Task: estimate the DFT (PBEsol) result for a sheet of Ta3Br4Cl4 (remark: doubtful: the cell and its end members may not have kept one structure).
Answer: alloy formation energy referenced to the corresponding Ta₃Br₈ and Ta₃Cl₈ sheets 0.242 meV per atom

Q: What does DFT (PBEsol) give for a two-dimensional crystal of Ta₃Br₆Cl₂ (remark: doubtful: the cell and its end members may not have kept one structure)?
A: The alloy formation energy referenced to the corresponding Ta₃Br₈ and Ta₃Cl₈ sheets is 13.89 meV per atom.